At the DFT (r2SCAN) level, La2Rh3ZnSn4 (space group P-4m2) shows an imaginary part of the dielectric constant due to interband transitions at 0.5 eV of 62, an imaginary part of the dielectric constant due to interband transitions at 0.75 eV of 36, an imaginary part of the dielectric constant due to interband transitions at 1 eV of 33, an imaginary part of the dielectric constant due to interband transitions at 1.25 eV of 19, an imaginary part of the dielectric constant due to interband transitions at 1.5 eV of 16 and an imaginary part of the dielectric constant due to interband transitions at 2 eV of 13. According to DFT (r2SCAN), Th6Mn23-type Y6Fe23 (space group Fm-3m) has a bulk modulus B0 of 117 GPa. At the DFT (r2SCAN) level, ZrPd3In2 (space group P4/mmm) shows a hyperbolic window width of 0.00 eV and an average imaginary part of the interband relative permittivity (800–2500 nm) of 29. At the DFT (r2SCAN) level, Mg3NbPd12 (space group P4/mmm) shows a Nb 4d orbital occupancy per atom of 3.9, a mean energy of the filled niobium 4d states measured from the Fermi level of -3.21 eV, a Pd 4d orbital occupancy per atom of 9.4 and a mean energy of the filled palladium 4d states measured from the Fermi level of -2.72 eV. According to r2SCAN+U+rVV10, Rb2ZnMnCl6 (space group Fm-3m) has a computed band gap of 2.69 eV. At the DFT (r2SCAN) level, SrCuCrSe3 (space group P21/m) shows an enthalpy of formation of -1.17 eV/atom. According to r2SCAN+rVV10, Sn3Sb2As (space group I4/mmm) has a Sn–As nearest-neighbor distance of 2.83 Å and a Sn–Sb nearest-neighbor distance of 3.00 Å. According to r2SCAN+rVV10, LaPoI (space group Pmmn) has an electron band mass of 1.20 m0. According to DFT (r2SCAN), BaPd3Au2 (space group P6/mmm) has a ρλ along the worst axis of 28.0 ×10⁻¹⁶ Ω m². At the hybrid DFT (HSE06) level, Mn2O3 (space group Pbca) shows a computed direct band gap of 1.55 eV. In experiments on Mn2O3 (ζ, perovskite, P-1), the band gap is 0.45 eV (direct). At the DFT (r2SCAN) level, TaVSi4 (space group P2) shows a ρλ along the worst axis of 24.0 ×10⁻¹⁶ Ω m². At the DFT (r2SCAN) level, MnPd2Cu (space group P4/mmm) (remark: metallic, and in good metals electrons carry most of the heat) shows a B/G ratio of 2.70, a speed of sound (longitudinal) of 4.87 km s⁻¹, a transverse sound velocity of 2.43 km s⁻¹, an average speed of sound of 2.72 km s⁻¹, a Debye temperature of 336 K and an amorphous limit of the lattice thermal conductivity of 0.93 W/(m K). According to hybrid DFT (HSE06), KLiAg2Cl4 (space group I222) has a computed direct band gap of 3.84 eV and a bandgap calculated with spin–orbit coupling (SOC) of 2.71 eV. At the DFT (r2SCAN) level, Sc5Ni4Rh (space group P4/mmm) shows a bare intraband plasma frequency ħω_p of 5.50 eV, a lowest bare plasma energy over all polarisations of 5.38 eV, a position of the lowest plasmon resonance of 13.00 eV, a localized surface plasmon resonance quality factor −ε1/ε2 at 633 nm of 0.29, a percentage of solar radiation absorbed by an opaque slab of 41 % and a visible light transmittance of a 10 nm film of 50 %. According to DFT (r2SCAN), Hf4AlP (space group I422) has a Hf 5d orbital occupancy per atom of 3.1, a mean energy of the filled hafnium 5d states measured from the Fermi level of -1.71 eV, an Al 3p orbital occupancy per atom of 2.4, a mean energy of the filled aluminum 3p states measured from the Fermi level of -2.84 eV, a P 3p orbital occupancy per atom of 3.7 and a mean energy of the filled phosphorus 3p states measured from the Fermi level of -4.42 eV. At the r2SCAN+U level, Ca2VF8 (space group C2/m) shows a G of 28.9 GPa, an elastic modulus (E) of 76.8 GPa, a Poisson's ratio ν of 0.33, a density of 3.26 g/cm3, a bulk modulus of 74.7 GPa and an A^U of 5.7.